hexagonal MnCoGe in P-62m | r²SCAN | interband ε_2 at 0.5 eV: 24 | interband ε_2 at 0.75 eV: 22 | interband ε_2 at 1 eV: 23 | interband ε_2 at 1.25 eV: 19 | interband ε_2 at 1.5 eV: 26 | interband ε_2 at 2 eV: 28